1. SrBr₂ (strontium bromide) [Pnma, orthorhombic], (1 0 0) facet, 17.3 Å film: GGA-PBE electron affinity χ 2.34 eV
2. ZnWO4 [P2/c], (001) surface, 4.9 Å film: GGA-PBE ionization energy 7.85 eV
3. GaAl₂P₃ (gallium aluminum phosphide) [Imm2, orthorhombic], (0 1 0) facet, 11.6 Å film: LDA ionization energy 5.63 eV
4. ordered TaAs₀.₅P₀.₅ [Imm2, orthorhombic]: LDA E_f -0.83 eV atom⁻¹
5. cementite-type Pd₃P, (0 1 0) facet, 3.7 Å film: PET-MAD-S 1.6 (machine-learned potential) surface energy per unit area 1.51 J m⁻²
6. CuMgZnGaS4 [I-4]: GGA-PBEsol E_f -0.85 eV atom⁻¹
7. CdO (cadmium oxide) [F4̄3m, cubic], (1 1 0) facet, 7.3 Å film: r²SCAN+D4 electron affinity χ 4.97 eV
8. ordered HgS₀.₅Se₀.₅ [P6₃mc, hexagonal]: PET-MAD-S 1.6 (machine-learned potential) lowest Γ-point phonon frequency excluding acoustic modes (imaginary reported as negative) 18.62 cm⁻¹
9. Mg2GeSiO6 [R3], neutral O vacancy (site 2 of 2), 40-atom cell: LDA computed widest DOS gap near the Fermi level EF 2.785 eV, computed electronic gap between occupied and empty levels 2.785 eV
10. ordered In₀.₁Ga₀.₇Al₀.₂As [Pm, monoclinic]: GGA-PBE mixing enthalpy with respect to Cm In₄AlAs₅ and Cm Ga₄AlAs₅ 7.258 meV atom⁻¹
11. H4 Ni1 O10 Pd1 S2 [P1̄, triclinic]: HSE largest local spin magnetic moment μ_spin 1.780 μB
12. InGa₂Sb₃ (indium gallium antimonide) [Cm, monoclinic]: GGA-PBE (remark: doubtful: it relaxed to a cell whose proportions differ from the given one's by over 8%) arithmetic mean of the Voigt and Reuss shear moduli 24.43 GPa, aggregate Young's modulus Y (VRH) 61.34 GPa, Poisson's ratio (Hill) 0.255, empirically estimated Vickers hardness 3.689 GPa, longitudinal wave velocity of the polycrystalline aggregate 3.730 km/s, transverse elastic wave velocity in the polycrystal 2.138 km/s